DFT results

| compound | symmetry | system | theory | remark | defect formation energy [eV] |
|---|---|---|---|---|---|
| TiTaWRu | P4mm | neutral tantalum-site vacancy (V_Ta), relative to the pure elements, supercell of 32 atoms | MACE-MPA-0 (machine-learned potential) | - | 4.0 |
| LiBa3Ta2O9 | P-3m1 | neutral barium-site vacancy (V_Ba) (site 1 of 2), relative to the pure elements, supercell of 30 atoms | rMS-RPBEl | doubtful: it includes the strain energy of another functional's geometry | 9.2 |
| RbTi5Se8 | C2/m | neutral selenium-site vacancy (V_Se) (site 3 of 4), relative to the pure elements, supercell of 28 atoms | LDA | doubtful: it includes the strain energy of another functional's geometry | 3.4 |
| Mg6In2N | Fm-3m | neutral indium-on-nitrogen antisite (In_N), relative to the pure elements, supercell of 72 atoms | LDA | doubtful: it includes the strain energy of another functional's geometry | 3.4 |
| Mg4Pd3 | R-3 | neutral palladium-site vacancy (V_Pd), 28-atom supercell, Mg-rich conditions | PBEsol | - | 0.2 |
| ordered Sn0.0625Ge0.75Si0.1875 | Pm | neutral silicon-site vacancy (V_Si) (site 3 of 3), relative to the pure elements, supercell of 32 atoms | r2SCAN | - | 1.5 |
| CdZn2S2Se | R3m | neutral Zn vacancy (next to 4 S), 24-atom cell, from the pure elements | PBEsol | - | 3.5 |
| HfZrGe2As2 | P4mm | neutral hafnium-site vacancy (V_Hf), relative to the pure elements, supercell of 24 atoms | SevenNet-0 (machine-learned potential) | - | 3.5 |
| SrAlSiN3 | P21 | neutral Si vacancy, 48-atom cell, from the pure elements | HSE06 | doubtful: it includes the strain energy of another functional's geometry | 11.5 |
| CrAu12Ag3 | P4/mmm | neutral Ag vacancy (site 2 of 2), 32-atom cell, from the pure elements | optB86b-vdW | doubtful: it includes the strain energy of another functional's geometry | 2.3 |
| MgAu6 | P4/mmm | neutral magnesium-site vacancy (V_Mg), 28-atom supercell, Mg-rich conditions | MACE-MPA-0 (machine-learned potential) | - | 1.9 |
| Hf3ZrO8 | P-42m | neutral Zr-on-Hf antisite (site 1 of 2), 24-atom cell, from the pure elements | SevenNet-0 (machine-learned potential) | - | 0.6 |